DFT results

crystal; space group; system; method; remark; result
clean Ir(111) single-crystal surface; -; ordered monolayer of the carboxylic acid C12H24O2 (R-COOH → RCOO* + ½ H2, R = undecyl), 4.49 molecules per nm², 2 per cell; optB88-vdW on rev-vdW-DF2 geometries; "not checked against measurements; noisy by about 0.05 eV"; work function of the unfunctionalized surface 5.77 eV
cubic Si; Fd-3m; Zr substituting for Si at the interstitial-type Frank partial, Burgers vector 1/3⟨111⟩, line along ⟨110⟩, fault plane (111), core structure: 5/7 ring, with every atom fourfold, one defect per 15.4 Å of line; dielectric-dependent r²SCAN hybrid on r²SCAN geometries; the same calculation in r2SCAN missed its lab check; binding energy to the dislocation in charge state 0 (positive = attractive) 2.27 eV
intermediate in the aqueous cleavage of the Si-Si bond of Si(SiH3)2F-SiH3 (a cluster model of silicon) by HF with H3O⁺; -; "3 further explicit waters, etchant at 1 mol/L, its parts already together, associative path; at this point: adduct"; ωB97M-V/SMD//B3LYP-D4; -; "Si(central)–Si(leaving) Wiberg index 0.96; intrinsic atomic orbital (IAO) charge on the Si center 0.55 e; leaving Si atom charge (IAO) 0.38 e"
gas-phase adduct of Ta(NH2)2I3 with NH3 preceding protonolysis to Ta(NH2)3I2 and HI; -; singlet; ωB97X-D3(BJ); -; "r_Ta–I (bond cleaved in the reaction) 2.72 Å; Mayer bond order for the tantalum–iodine bond that undergoes cleavage in the reaction 1.00; r_H–N (bond cleaved in the reaction) 1.02 Å; Mayer bond order for the hydrogen–nitrogen bond that undergoes cleavage in the reaction 0.96; d(Ta–N) for the bond formed by the reaction 2.35 Å; tantalum-nitrogen bond order from Mayer analysis for the bond that the reaction forms 0.44"
monoclinic HfO2; -; Y incorporated on the Hf sublattice paired with Nb incorporated on the Hf sublattice (YHf–NbHf), charge 0; r²SCAN; such values missed their lab check, which had only other elements; ΔE_B(Hf 4f) w.r.t. perfect bulk (initial-state approx., 1 atom, 3.1 Å from defect center) -0.12 eV
adsorbate-free RuO2(110); -; ordered monolayer of the thiol C12H26S (R-SH → RS* + H*, R = dodecyl, H* on a surface anion), 5.1 molecules per nm², 2 per cell; BEEF-vdW on rev-vdW-DF2 geometries; "this kind of calculation missed its lab check; r2SCAN+rVV10's magnetism here may be an artefact; such changes were mostly too negative; a packing that reacted further is lower, so the layer may not last; without spin, though the layer may be magnetic"; Φ_coated − Φ_uncoated -2.07 eV
trigonal Pd2Al3; P-3m1; cleavage fracture on (11-20) planes, D513 structure, cut between atomic planes 2.11 Å apart, with Pd and Al outermost on both sides; r²SCAN; -; "cleavage stress σ at an opening of 0.15 Å (unrelaxed) 11.2 GPa; cleavage stress σ at an opening of 0.3 Å (unrelaxed) 17.4 GPa; cleavage stress σ at an opening of 0.45 Å (unrelaxed) 20.1 GPa; cleavage stress σ at an opening of 0.6 Å (unrelaxed) 20.6 GPa; cleavage stress σ at an opening of 0.8 Å (unrelaxed) 19.3 GPa; cleavage stress σ at an opening of 1.05 Å (unrelaxed) 16.3 GPa"
hexagonal Ti2AlC; P63/mmc; Cl_i diffusion, at the highest saddle for diffusion in three dimensions, Cl next to 3 Ti and 3 Al, host C displaced off the lattice sites; r²SCAN; -; "lower Cl vibrational frequency ħω normal to the jump path in a rigid host lattice 50 meV; energy ħω of the higher of the two Cl modes transverse to the diffusion path (frozen lattice) 50 meV"
a Ga vacancy near the interface of Al2SiO5 on GaN(0001); -; 0.8 Å into the GaN from interface 1, the Ga face, (0001), of GaN against Al2SiO5, at a site bonded to 3 N + 1 O; HSE06; one site in one model; "spin-only total magnetic moment of the supercell, charge state -2 1 μ_B; shortest interatomic distance across the vacant site, O-N, for charge state q = -2 3.19 Å; maximum on-site spin moment from Hirshfeld partitioning, on N, charge state -2 0.76 μ_B"
amorphous mixed oxide of indium, gallium and zinc in the atomic proportions 1:3:2; -; "O atom (bonded to 3 Ga; 3.20 Å from the defect) at interstitial H (charge +1; as a hydroxyl; nearest metals Ga at 2.5 Å, Ga at 2.5 Å, Ga at 3.3 Å, Zn at 3.4 Å and Ga at 3.5 Å)"; r²SCAN; "not checked against measurements; a learned potential made the glass; without the cell's charged background, about 0.2 eV higher per unit of positive charge; with the core hole its sign may differ"; "O 1s binding energy shift in the initial-state approximation, relative to the O mean in the pristine film 0.65 eV; O 1s binding energy shift without final-state effects, relative to the same atom in the absence of the defect -0.10 eV"
a-SiO2 with 4.1 surface OH sites per nm²; -; "band of the rock of CH2 bonded to C and N (mixed with the rock of CH3 bonded to C; the lower in wavenumber of 2 such; 2 modes per cell) at the reacting site before the step O-H* + (O)2Hf(NEtMe)2* → (O)3Hf(NEtMe)* + HNEtMe (earlier: Hf(NEtMe)4 binds at O-H and loses NEtMe as HNEtMe, then the grafted group loses NEtMe as HNEtMe to another O-H), 1.5 nm² cell"; PBEsol; "not checked against measurements; one small patch, and a learned potential made the glass"; IR intensity per cell with the field normal to the surface 0.1 km/mol
amorphous Y2O3; -; reaction Y-O + HCl → Y-Cl + H-O of one molecule with one Y-O bond, at one 2.16 Å bond picked as typical, with the attacked Y bonded to 5 O, and the leaving O to 4 Y at angles of 103°, 116° and 137° to the bond, in the product; r²SCAN+rVV10; "a learned potential made the glass; other bonds change too; the molecule falls apart with no barrier; the attacked bond doesn't fully break"; "Y–O distance for the scissile bond (attacked to departing atom) 2.49 Å; d(Y–Cl) between the attacked atom and the Cl from the molecule 2.74 Å; d(Cl_molecule–H_transferred) 2.04 Å; interatomic distance between the departing O and the migrating H 0.97 Å"